W₂MoSi₆ in C222, no. 21, neutral Si antisite on the Mo site, calculated in a cell of 36 atoms
functional: DFT-PBE
average outward displacement of the defect's nearest neighbors: -0.011 angstrom
largest atomic shift in the host crystal: 0.049 angstrom

ordered Mg₀.₂₅Zn₀.₇₅O in Cm, no. 8, neutral Mg vacancy (site 1 of 2), calculated in a cell of 32 atoms
functional: DFT-PBE
average outward displacement of the defect's nearest neighbors: 0.204 angstrom
largest atomic shift in the host crystal: 0.229 angstrom

FeCoB in Fmmm, no. 69, neutral Co antisite on the Fe site, calculated in a cell of 36 atoms
functional: DFT-PBEsol
average outward displacement of the defect's nearest neighbors: -0.003 angstrom
largest atomic shift in the host crystal: 0.022 angstrom

ordered Sc₀.₅Ga₀.₅N in P3m1, no. 156, neutral Ga vacancy, calculated in a cell of 36 atoms
functional: DFT-PBEsol
average outward displacement of the defect's nearest neighbors: 0.285 angstrom
largest atomic shift in the host crystal: 0.354 angstrom